DFT results

HISS + one-dimensional multiphonon theory with HSE06 coupling gives a H interstitial defect paired with Si-site C in beta-Si3N4 (#176) (total magnetization (μB): 1 for q = -2, 0 for q = -3, metastable minimum for q = -3) (remark: it has rearranged away from the named sites; one charge is never the lowest (negative U); from an extrapolated curve; other routes probably dominate; depends on where the coupling is taken; such values missed their lab check badly, and real capture can be far faster) a direct nonradiative multiphonon hole capture cross section at T = 300 K, initial charge state -3 of 5.8e-22 cm².